[r²SCAN] Zr₅Ni₂Pt [I4/mcm]: Ni-site V_zz = 5.35 ×10²¹ V/m², η of the EFG at Ni = 0.39, Ni NQCC (absolute value) = 20.9 MHz, highest Ni NQR frequency = 10.7 MHz
[r2SCAN+rVV10] C₈H₉NS [P2₁/c]: N-site V_zz = -5.28 ×10²¹ V/m², η of the EFG at N = 0.31, N NQCC (absolute value) = 2.61 MHz, highest N NQR frequency = 2.16 MHz, S-site V_zz = 18.1 ×10²¹ V/m², η of the EFG at S = 0.97